At the DD-RSH-CAM level, Ag on As's site in As2Se3 in C2/m (on the 4i site with 6 Se neighbours at a mean 2.68 Å) (remark: may be too deep; less sure for a partly filled d or f shell; a charge may not be stable; this method missed its lab check) shows an acceptor ionization energy (0/-) of 0.06 eV, an Ec − ε(0/-) of 0.87 eV, an ε(-/2-) − Ev of 0.24 eV, an Ec − ε(-/2-) of 0.69 eV, an ε(2-/4-) − Ev of 0.92 eV and an Ec − ε(2-/4-) of 0.01 eV.
According to r²SCAN, a nearest-neighbor Si_Y–N_O pair in cubic yttrium sesquioxide (charge +4, C1 symmetry, local vibrational mode: the 4th highest of 6) (remark: its lab check passed, but had no case like this) has a harmonic frequency ω of 839 1/cm, a harmonic vibrational frequency with silicon-30 substituted for the defect's silicon-28 atom of 835 1/cm, a harmonic frequency ω with nitrogen-15 substituted for the defect's nitrogen-14 atom of 837 1/cm and a harmonic wavenumber after ¹⁶O → ¹⁸O isotopic substitution of one oxygen atom 1.65 Å from the defect's silicon of 815 1/cm.
According to r2SCAN on HSE06 geometries, the Pt_Al defect in corundum (aluminum(III) oxide) (charge 0, spin 1/2, about C1 symmetry, nucleus: Al with 6 O at 1.84 to 1.99 Å, 2.81 Å from the atom with the most spin) (remark: the isotropic part lacks core polarization) has an isotropic hyperfine parameter a for ²⁷Al of -5.99 MHz and a ²⁷Al anisotropic hyperfine constant b (A∥ = a + 2b) of 0.59 MHz.
At the rev-vdW-DF2 level, the band of the bend of OH bonded to La and Si (the 3rd highest in wavenumber of 3 such; one mode per cell) at the reacting site after the step La-O-H* + HfCl4 → La-O-HfCl3* + HCl (earlier: LaCp3 binds at O-H and loses Cp as CpH, then H2O replaces the grafted group's Cp with OH, releasing CpH (twice)) on α-cristobalite SiO2(101) with 4.9 single silanols per nm² (1.6 nm² cell) (remark: such values missed their lab check in r2SCAN+rVV10; the product may have lower forms) shows a harmonic frequency ω of 764 1/cm.
According to PBEsol on HSE06 geometries, the Cd_Si defect in beta-trisilicon tetranitride (charge -1, spin 1/2, about Cs symmetry) has a N↑ − N↓ summed over all Cd atoms of 0.01 electrons, a N↑ − N↓ summed over all N atoms of 0.97 electrons and a N↑ − N↓ summed over all Si atoms of 0.02 electrons.
According to HSE, a nearest-neighbor H_i–Y_Zr pair in ordered Hf0.5Zr0.5O2 in Pc, No. 7 (net spin 1 μB at charge -1 and 0 μB at charge -2, in a metastable form at charge -2) (remark: one charge is never the lowest (negative U); such energies were too low in their lab check) has a vertical photoionisation energy for electron release from charge state -2 of 4.85 eV.
At the HSE level, Mg on Zr's site next to Ta on Zr's site in monoclinic ZrO2 in P21/c (charge 0, spin 1/2, about C1 symmetry, nucleus: Zr with 7 O at 2.06 to 2.26 Å, 2.26 Å from the atom with the most spin) (remark: this charge is never the stable one; the isotropic part is numerically unsure by about 3 MHz; the isotropic part lacks core polarization) shows a ⁹¹Zr isotropic hyperfine coupling constant of 9.95 MHz.
At the RPBE//r2SCAN+rVV10 level, the removal of one surface atom as Ru(g) on initially clean Ru(10-10) after adsorption of 6.5 Br atoms per nm² (0.92 nm² cell) (remark: not checked against measurements; an upper bound; its electronic state is in doubt; r2SCAN+rVV10's magnetism here may be an artefact) shows a lowest removal energy found among the sites, with any ligands supplied by the surface of 6.35 eV.
According to HSE06 on r2SCAN geometries, an O atom (bonded to 3 Ga at 1.79 to 1.98 Å) in Ga2O3 in the amorphous state (defect-free, quenched sample 6) (remark: such values missed their lab check; a learned potential made the glass) has a ¹⁷O QCC (C_Q) of 5.28 MHz.
At the r2SCAN+rVV10 level, Ti-substituted Pca2₁ ZrO2, 12.5% of cation sites ((111) film at +2% biaxial strain, one quasi-random Zr28Ti4O64 cell, lowest unconstrained path found for polarization reversal in 32 formula units) (remark: not checked against measurements; the polar phase is strongly distorted) shows a ferroelectric switching barrier of 2.4 meV per formula unit.
At the PBE0-D3(BJ)//ωB97X-D3(BJ) level, the gas-phase ligand exchange Mo(CH2CHCH2)Cp(CO)2 + TiCl4 → MoCpCl(CO)2 + Ti(CH2CHCH2)Cl3 (remark: not checked against measurements) shows an enthalpy of the singlet transition state for step 1 of 2 relative to the separated reactants at 298 K of 127.3 kJ/mol.
According to r2SCAN on HSE06 geometries, a nearest-neighbor Ta_Hf–Sc_Hf pair in hafnium(IV) oxide in Pca21, No. 29 (charge +1, spin 1/2, about C1 symmetry, nucleus: O with 2 Hf at 2.02 to 2.12 Å and 1 Sc at 2.14 Å, 2.67 Å from the atom with the most spin) (remark: the electron may be partly the host's own; the sign means little, as η is near 1) has an eQV_zz/h at the ¹⁷O nucleus of -0.91 MHz.
At the HSE06 on r2SCAN geometries level, an Mo atom dissolved interstitially in amorphous As2Se3 (charge 0, mean over cells) (remark: not checked against measurements; a learned potential made the glass; a saddle is unconfirmed; a lower path may be missing; the guest binds to a flaw of the glass in some cells; the glass settles at the lowest site, which raises the barrier) shows a barrier to diffuse 10 Å from its lowest-energy site of 2.70 eV.
According to r²SCAN, Gd on La's site in rhombohedral LaAlO3 in R-3c (remark: this charge state isn't settled) has a shortest Gd–O bond length, q = +1 of 2.39 Å and a Gd dopant offset from the lattice site at q = +1 of 0.14 Å.
At the RPBE//rev-vdW-DF2 level, the bond-breaking step N2O* → N2* + oxygen adatom on rhodium (111) with a preadsorbed CH2CHCH2 density of 3.0 nm⁻² (1.01 nm² cell) (remark: not checked against measurements) shows a ΔE of reaction with adsorbates at infinite separation of -2.36 eV.
At the HSE06 on r2SCAN geometries level, an O atom (neighbours Ga at 1.83 Å (which has 3 O), Zn at 1.95 Å (4 O), Zn at 2.09 Å (4 O), In at 2.39 Å (5 O); 2.63 Å from the defect) at an O vacancy with one H 4.0 Å away (charge 0; as H on metal; the missing O was bonded to 2 In and 2 Zn; the metals nearest to the vacant site are Ga at 1.8 Å, In at 2.0 Å, Zn at 2.1 Å, Zn at 2.8 Å and Zn at 3.3 Å) in non-crystalline In–Ga–Zn oxide with [In]:[Ga]:[Zn] = 1:1:2 (remark: a learned potential made the glass; this form is never the stable one in HSE06) shows a s-projected atomic spin population (PAW sphere) of 0.009 electrons and an on-site p spin magnetisation within the PAW radius of 0.098 electrons.
At the r2SCAN-D4//ωB97X-D3(BJ) level, the gas-phase ion-pair formation e⁻ + In(NMe2)3 → In(NMe2)2⁻ + NMe2⁺ (rearranged) + e⁻ (remark: not checked against measurements) shows a 0 K thermochemical limit for the reaction of 5.99 eV.
According to DD-PBE0 on HSE06 geometries, the Be_C defect in 4H-carborundum (4H polytype, charge +1, spin 3/2, on the quasi-cubic site of C, about C3v symmetry) (remark: such values missed their lab check; this charge is never the stable one; not corrected for spin contamination; values under 150 MHz may be the supercell's) has an axial ZFS DSS from the spin-spin interaction alone of -94 MHz and an unsigned ZFS E value (electron spin dipolar term only) of 0.00 MHz.
At the r2SCAN+rVV10 level, Al adatom on graphene, biaxial tensile strain ε = 3%, single-adatom limit shows a nearest-neighbour distance to C at the preferred adsorption site of 2.56 Å, an adatom height at the lowest-energy site, relative to the outermost atom of the clean surface of 2.08 Å, a Bader charge at the most stable site of 0.83 e and an adatom spin moment magnitude (Hirshfeld) at the preferred adsorption site of 0.00 μB.
At the RPBE//r2SCAN+rVV10 level, the dimer-reconstructed Si(100)-(2×1) surface, each dimer atom capped by one H, after uptake of 5.1 HF nm⁻² (1.18 nm² cell) (remark: a rebuilt layer, which a real surface needn't reach; r2SCAN+rVV10 missed its lab check on level shifts) shows a change in vacuum level on surface modification, aligned to the potential in the slab interior of 0.71 eV.
According to RPBE-D3//r2SCAN+rVV10, Si2H6 on fluorinated cubic bixbyite In2O3(111) with F_br at 3.4 nm⁻² (coverage 0.56 per nm², reacted: split into 2 × SiH3 (on O), 1 Si-Si bond opened) (remark: not checked against measurements; electrons probably enter the slab's conduction band, so it's sensitive to the cell and method; other products may be lower) has an adsorption energy of the reacted state relative to the gas-phase molecule (negative if exothermic) of -2.29 eV.
According to r²SCAN, c-Ge (Fd-3m) at a substitutional Ti doping level of 3.4×10²⁰ cm⁻³ (atomic fraction 0.781%) (periodic array of neutral dopants, at the undoped r2SCAN lattice, no spin-orbit coupling, conduction band edge taken at L) (remark: not checked against measurements) has an Ec(Γ) − E_CBM in the undoped host of -0.062 eV, a dopant-induced change in the offset of the zone-center conduction valley from the band edge of 0.006 eV, an energy of the Δ valley (0.81 of the way from Γ to X) above the conduction band minimum in the undoped host of 0.346 eV and a doping-induced shift of the conduction band valley at 0.81 of the way from Γ to X relative to the band edge of 0.010 eV.
According to ωB97M-V/C-PCM//B3LYP-D4, the reaction of H3O⁺(aq) with the InN model cluster In(OH)F(H2O)-NHIn(OH)2(H2O) that hydrolyzes the In–N bond (3 further explicit waters, etchant at 1 mol/L, hydrolysis) (remark: this method missed its lab check; includes the metal's uptake of water; the metal may hold too few waters; forms with a further bridge, which can be much lower, were left out) has a Gibbs free energy of association of the separated reactants into the reactant complex at 25 °C of -99.8 kJ/mol, a Gibbs free energy of the TS relative to separated reactants, In-N cleavage with H transfer, at 25 °C of -12.1 kJ/mol and a ΔG of the product complex vs. separated reactants (25 °C) of -113.7 kJ/mol.
At the transition-state theory on PBEsol with r2SCAN+rVV10's prefactor level, a single Cu adatom on a single pseudomorphic layer of Ru on Mo(110) (remark: not checked against measurements; the added element's arrangement is assumed; the prefactor is assumed, and may be tenfold off) shows a kex per path, adatom ↔ surface atom (T = 25 °C) of 0.00080 s⁻¹, a kex per path, adatom ↔ surface atom (T = 100 °C) of 1.1 s⁻¹, a kex per path, adatom ↔ surface atom (T = 250 °C) of 4400 s⁻¹ and a kex per path, adatom ↔ surface atom (T = 400 °C) of 430000 s⁻¹.
According to HSE06 on r2SCAN geometries, interstitial Ni at the Ga core of the 90° Shockley partial in GaAs in F-43m (Burgers vector 1/6⟨112⟩, line along ⟨110⟩, glide plane (111), core structure: glide set, with the double-period reconstruction, one defect per 16.0 Å of line) (remark: not checked against measurements; includes the potential of a charged line, which depends on the cell) has a (+2/+1) transition level above the bulk valence band maximum for the defect at the dislocation core of 0.51 eV.
At the DD-PBE0 on HSE06 geometries level, Ge on Al's site next to Ti on Al's site in wurtzite AlN in P63mc (charge -1, spin 1/2, about Cs symmetry, nucleus: Ge with 3 N at 1.96 to 1.98 Å and 1 Ti at 2.62 Å, part of the defect, 2.62 Å from the atom with the most spin) (remark: the isotropic part lacks core polarization) shows an isotropic component of the germanium-73 hyperfine tensor of 49.8 MHz and an anisotropic ⁷³Ge hyperfine coupling constant b (A∥ = a + 2b) of 1.14 MHz.
According to rev-vdW-DF2//r2SCAN+rVV10, the etch step (*Ge)SiF3 + HF(g) + H2O(g) → *GeH + H2O(g) + SiF4(g) (HF breaking the last Si-Ge back bond, with H2O as the proton's relay) on H-terminated Ge(111) (one H per surface Ge atom) (1.25 nm² cell) (remark: r2SCAN+rVV10 missed its lab check on barriers; other bonds change too) has a ΔE‡ relative to the adsorbed reactants of 1.04 eV, a barrier height relative to the separated reactants of 0.29 eV and a reverse activation barrier with respect to the adsorbed final state of 1.59 eV.
At the RPBE + harmonic transition-state theory on rescaled rev-vdW-DF2 geometries and vibrations level, outward migration of atomic boron at the aluminum-terminated (100) surface of NiAl (1.5 B atoms/nm², from its most stable site up to 2.15 Å deep to that on the surface) (remark: not checked against measurements; a host atom moved far off its site; metastable, as a structure with a displaced host atom lies lower; the saddle leads to a state with a displaced host atom) shows a common logarithm of the first-order rate constant (s⁻¹) at 200 °C of 9.4, a common logarithm of the first-order rate constant (s⁻¹) at 300 °C of 10.0 and a common logarithm of the first-order rate constant (s⁻¹) at 400 °C of 10.5.
According to PBEsol on r2SCAN geometries, the Be_Co defect in cobalt disilicide in Fm-3m, No. 225 (rich limits set by the pure elements or spontaneous vacancies, ignoring other compounds) (remark: not checked against measurements) has a dissolution energy of Be from bulk Be (Co-rich) of 1.51 eV and a dissolution energy of Be from bulk Be (Si-rich) of -0.23 eV.
According to LDA, layered hexagonal (held flat) Al0.75Sc0.25N with C on 4.17% of the anion sites and O on 4.17% of the anion sites (stress-free, one quasi-random Al36Sc12C2N44O2 cell) (remark: not checked against measurements) has an a-axis lattice parameter of 3.367 Å and a cell length c of 4.245 Å.
At the HSE06 ΔSCF on r2SCAN geometries level, an In atom (with a share of the trapped electrons; neighbours O at 2.15, 2.29, 2.29, 2.36 and 2.38 Å; nearest metal Zn at 2.79 Å; 3.97 Å from the defect) at an O vacancy holding one H (charge -1; as H on metal; the missing O was bonded to 1 In and 2 Zn; nearest metals Zn at 1.8 Å, In at 2.4 Å, Zn at 2.4 Å, In at 3.4 Å and Zn at 3.7 Å) in amorphous In-Zn mixed oxide with a molar In-to-Zn ratio of 1:1 (remark: not checked against measurements; a learned potential made the glass; it may ionize in a larger cell; metals trap two of the electrons, and in HSE06 such forms are almost never as stable as charge +1; without the cell's charged background, about 0.2 eV higher per unit of positive charge) shows an In 3d BE shift vs. mean In BE of the defect-free film of -0.89 eV.
At the r2SCAN-D4//ωB97X-D3(BJ) level, gaseous Sb(SMe)3 (name: tris(methanethiolato)antimony) (remark: not checked against measurements) shows an IE_v of 8.00 eV, an adiabatic ionisation potential (AIP) of 7.69 eV, an adiabatic electron affinity EA_ad of 0.88 eV and a VDE of the anion of 1.94 eV.